First-principles data

| Formula | Case | Theory | Remark | ν̃_harm [cm-1] |
|---|---|---|---|---|
| OH-terminated amorphous SiO2 (4.1 OH nm⁻²) | band of the Si-O stretch of OH bonded to Si (mixed with the bend of OH bonded to Si; motion of the slab's own bonds; the higher in wavenumber of 2 such; one mode per cell) at the reacting site before the step O-H* + Hf(NEtMe)4 → O-Hf(NEtMe)3* + HNEtMe, 1.5 nm² cell | DFT (PBEsol) | such values missed their lab check in r2SCAN+rVV10; one small patch, and a learned potential made the glass | 1057 |